compound  symmetry  case  observed  method  remark  result
zinc-blende manganous oxide  -  -  MnO (Fm-3m): ordered moment = 4.58 μB (for Mn)  MS1  -  density of states within about 0.4 eV of the Fermi level 0.121 states/eV per atom; spin polarisation near the Fermi level 99.56 %; largest spin moment on one atom 4.511 μB
MnGa2  No. 191  -  -  HISS  -  volume 17.2 Å³ per atom
half-Heusler ZrPtSn  -  -  -  PET-OMAD-S (machine-learned potential)  -  volume 21.2 Å³ per atom
yttrium selenide fluoride  No. 186  -  -  PET-MAD-S 1.6 (machine-learned potential)  -  formation energy -3.12 eV per atom
VGe2W3  P4/mmm  -  -  DFT (PBEsol)  -  lowest optical phonon at the zone centre (negative if imaginary) 16.35 cm⁻¹
InGa4As2Sb3  No. 160  [0001] axis strained uniaxially by +1.5%  -  rev-vdW-DF2  -  density of states within about 0.2 eV of the Fermi level 0.030 states/eV per atom
InZn2  No. 166  -  -  DFT (LDA)  -  density of states within about 0.2 eV of the Fermi level 0.356 states/eV per atom; mean Fermi velocity 12.33 10⁵ m/s
Fr4K2I5Br  No. 12  -  -  r2SCAN+D3(BJ)  -  electron effective mass 0.34 electron masses
TaMo5  Cmmm  -  -  SevenNet-l3i5 (machine-learned potential)  -  lowest optical phonon at the zone centre (negative if imaginary) 106.1 cm⁻¹
tricopper germanide  No. 221  -  -  DFT (r2SCAN)  -  lowest optical phonon at the zone centre (negative if imaginary) 134.6 cm⁻¹
MgLaNi2Bi2  P-3m1  -  -  WC  -  density of states within about 0.2 eV of the Fermi level 0.602 states/eV per atom
Ni3S  No. 63  under biaxial strain of +3% in the (001) plane  -  DFT (PBEsol)  -  density of states within about 0.2 eV of the Fermi level 1.148 states/eV per atom; energy relative to the unstrained cell 13.23 meV/atom; mean in-plane stress, positive in tension 6.097 GPa
Al6BAs7  No. 160  -  -  DFT (PBEsol)  -  electron effective mass 0.10 electron masses
InHCl2  No. 166  -  -  DFT (LDA)  -  lowest optical phonon at the zone centre (negative if imaginary) 54.39 cm⁻¹; mean electronic relative permittivity 3.276; long-wavelength refractive index (mean over directions) 1.810; birefringence (extraordinary less ordinary index) 0.070
Cs3AsS3  R3m  -  -  r2SCAN+D4  -  hole mass (harmonic mean over directions) 2.237 m_e
HfTaV2C4  Cmmm  -  -  hybrid DFT (HSE06)  -  density of states within about 0.2 eV of the Fermi level 0.376 states/eV per atom
CdZn7S4Se4  No. 156  -  -  MN12-SX  -  computed band gap 1.77 eV
CoSi2N2S2  No. 12  2 GPa  -  rev-vdW-DF2  -  magnetic moment 0.14 μB per atom
ZnPbHgSnS4  No. 25  -  -  HSE12  -  computed band gap 0.41 eV
Li2CuNi5  No. 139  -  -  hybrid DFT (HSE06)  doubtful  formation energy -0.13 eV per atom
lutetium sesquiselenide  No. 15  -  -  DFT (r2SCAN)  -  density 7.235 g/cm³; mean distance to the nearest neighbour 2.768 Å; lattice constant a 7.005 Å; lattice constant b 11.88 Å; lattice constant c 6.882 Å; β of the conventional cell 109.8 °
TaNbMo2  C2/m  -  -  DFT (r2SCAN)  -  mean distance from the Nb site to its 8 nearest neighbours 2.788 Å
Y3AuZn2  No. 123  -  -  hybrid DFT (HSE06)  -  bulk modulus 69 GPa
LiHfRhGe  F-43m  -  -  DFT (PBEsol)  -  lowest optical phonon at the zone centre (negative if imaginary) 172.7 cm⁻¹; mean electronic relative permittivity 17.13; mean lattice thermal conductivity at 300 K 13.94 W/(m K); mean lattice thermal conductivity at 300 K with a single isotope of each element 15.11 W/(m K); long-wavelength refractive index (mean over directions) 4.139; birefringence (extraordinary less ordinary index) 0.000
K2NaLiZn2Se4  No. 21  -  -  optB88-vdW  -  formation energy -1.05 eV per atom
Y2Ir3Ga  No. 166  -  -  DFT (r2SCAN)  -  volume 17.8 Å³ per atom
paratellurite (tellurium(IV) oxide)  -  -  optical gap = 3.75 eV (α)  HSE12s+SOC  -  computed band gap 4.18 eV
NaAuH2  R-3m  -  -  DFT (LDA)  doubtful: it relaxed to a cell whose proportions differ from the given one's by over 8%  bulk modulus 35 GPa
TiAuZn2  No. 123  -  -  vdW-DF3-opt1  -  density of states within about 0.2 eV of the Fermi level 0.945 states/eV per atom; mean Fermi velocity 3.648 10⁵ m/s
Sn2GeSi  No. 25  under biaxial strain of +0.75% in the (001) plane  -  DFT (r2SCAN)  -  density of states within about 0.2 eV of the Fermi level 0.036 states/eV per atom; energy relative to the unstrained cell 0.967 meV/atom; mean in-plane stress, positive in tension 0.731 GPa
WIn2AsO8  No. 65  -  -  TPSS  doubtful: it includes the strain energy of another functional's geometry  formation energy -1.57 eV per atom
MgZnSn2Se3Te  No. 8  -  -  AM05  doubtful: the cell and its end members may not have kept one structure  energy of mixing from Mg2Sn2Se3Te and Zn2Sn2Se3Te in the Cm structure 10.66 meV/atom